Calculated properties

formula & symmetry & system & method & result \\
\hline
tetragonal K$_{4}$IClBr$_{2}$ & I$\bar{4}$, no. 82 & +1.5% biaxial strain in the (001) plane & HSE06 & calculated band gap 5.0 eV \\
monoclinic Al$_{3}$InP$_{2}$Sb$_{2}$ & Cm, no. 8 & +2% biaxial strain in the (001) plane, other dimensions held & PBEsol & lowest optical phonon at the zone centre (negative if imaginary) 53.60 cm⁻¹ \\
tetragonal Nb$_{4}$N$_{5}$ & I4/m, no. 87 & +1.6% biaxial strain in the (001) plane & TASK & density of states within about 0.2 eV of the Fermi level 0.223 states/eV per atom \\
trigonal TaTiS$_{3}$Se & P3m1, no. 156 & on the lattice of HfTaS3Se & r2SCAN & density of states within about 0.2 eV of the Fermi level 0.448 states/eV per atom \\
palmierite-type Nb$_{2}$Ba$_{3}$O$_{8}$ & - & - & PBEsol & calculated band gap 4.6 eV \\
orthorhombic NbTaLi$_{2}$O$_{6}$ & Amm2, no. 38 & -0.5% biaxial strain in the (001) plane & HSE06 & calculated band gap 5.0 eV \\
hexagonal ScYB$_{4}$ & P6/mmm, no. 191 & - & OFR2 & density of states within about 0.2 eV of the Fermi level 0.306 states/eV per atom \\
CrIr5 & Cmmm & - & PBEsol & magnetic moment 0.1 μB per atom \\
rhombohedral PbZnPAs & R3m, no. 160 & - & AM05 & volume 25 Å³ per atom \\
tetragonal RhCuMo$_{2}$ & P4/mmm, no. 123 & - & PBEsol & lowest optical phonon at the zone centre (negative if imaginary) 151.6 cm⁻¹; resistivity from phonons at 300 K (in the basal plane) 29.33 μΩ cm; resistivity from phonons at 300 K (along c) 31.80 μΩ cm; electron-phonon coupling constant λ 1.122; electrons' mean free path at 300 K 2.906 nm \\
cubic SnRh$_{2}$Cd & Fm$\bar{3}$m, no. 225 & - & r2SCAN & density of states within about 0.2 eV of the Fermi level 0.621 states/eV per atom; mean Fermi velocity 3.925 10⁵ m/s \\
Ti2SnSSe5 & P3m1 & - & r2SCAN+D3(BJ) & density of states within about 0.2 eV of the Fermi level 0.122 states/eV per atom \\